1. bare rutile SnO2(110), ordered monolayer of the thiol C12H10S (R-SH → RS* + H*, R = biphenyl-4-yl, H* on a surface anion), 3.11 molecules per nm², 2 per cell: rev-vdW-DF2 (remark: this kind of calculation missed its lab check; sensitive to the slab's thickness; such tilts were far too large) average tail tilt angle from the surface normal 47.5 deg
2. clean GaN(10-10) surface, ordered monolayer of the carboxylic acid C7H6O2 (R-COOH → RCOO* + H*, R = phenyl, H* on a surface anion), 2.43 molecules per square nanometre, with 2 in the computational cell: rev-vdW-DF2 (remark: this kind of calculation missed its lab check; such tilts were far too large) average tail tilt angle from the surface normal 49 deg